Simulation summary

DFT-PBEsol run on InGa2AlP4 (Cm) finished: volume = 21.4 Å³/atom
DFT-PBEsol run on Sc2Ni2Ga (Immm) finished: lowest optical phonon at the zone centre (negative if imaginary) = 111.5 cm⁻¹
DFT-PBEsol run on ZrTaNbSi6 (P2) finished: lowest optical phonon at the zone centre (negative if imaginary) = 109.9 cm⁻¹, electron-phonon coupling constant λ = 0.237, electrons' mean free path at 300 K = 16.86 nm
DFT-HSE06 run on Hg3ZnSe2Te2 (Amm2) finished: volume = 30.6 Å³/atom